With HSE, we obtain for LaTiBiO₆ (P312, No. 149) a theoretical smallest direct gap of 3.079 eV.
With PET-OMat-S (machine-learned potential), we obtain for Cs₂ScAgCl₆ (P4/mmm, No. 123) an elastic constant C44 of 9.43 GPa.